Ni6Al5In4 [R3, rhombohedral] by r2SCAN (remark: doubtful: it includes the strain energy of another functional's geometry) -> ΔEf -0.4 eV per atom
BaCO3 (barium carbonate) [C2/m, monoclinic] by MACE-MPA-0 (machine-learned potential) -> ΔEf -2.4 eV per atom; vs observed: BaCO3 (witherite, Pnma): formation enthalpy = -1216.3 kJ/mol (298 K)
Ga2Te3 [Cc] by PBE -> ΔEf -0.3 eV per atom; vs observed: Ga2Te3 (F-43m): formation enthalpy = -193 kJ/mol (298 K, calorimetry)
GaSe, sheet by PBE -> ΔEf -0.6 eV per atom
antifluorite dimagnesium stannide [Fm-3m, cubic] by r2SCAN (remark: doubtful: it includes the strain energy of another functional's geometry) -> ΔEf -0.3 eV per atom; vs observed: formation enthalpy = -18.3 kcal/mol (298 K)
ordered Sc0.25In0.25Ga0.5N [Pm, monoclinic] by r2SCAN (remark: doubtful: it includes the strain energy of another functional's geometry) -> ΔEf -0.8 eV per atom
Mo3Se2S4 [P1, triclinic], two-dimensional structure, 1 layer by SevenNet-l3i5+D3(BJ) (machine-learned potential) -> ΔEf -0.8 eV per atom
ScBi3O4Se2 [Amm2, orthorhombic] by r2SCAN (remark: doubtful: it includes the strain energy of another functional's geometry) -> ΔEf -1.6 eV per atom
BaPbHf2O6 [I4mm, tetragonal] by PBEsol -> ΔEf -3.0 eV per atom
2H delafossite copper aluminum dioxide by MACE-MPA-0 (machine-learned potential) -> ΔEf -2.2 eV per atom
RbTl3Ga4Se4Te4 [C222] by PBEsol -> ΔEf -0.5 eV per atom
BiSbSeTe2 [R3m, rhombohedral] by PBE+D3(BJ) -> ΔEf -0.2 eV per atom